Computed values

[LDA] rocksalt indium nitride (space group Fm-3m, No. 225): longitudinal speed of sound in a polycrystal = 6.218 km/s, transverse speed of sound in a polycrystal = 3.576 km/s, elastic Debye temperature = 509.4 K; vs observed: InN (P63mc): Debye temperature 660 K (298 K)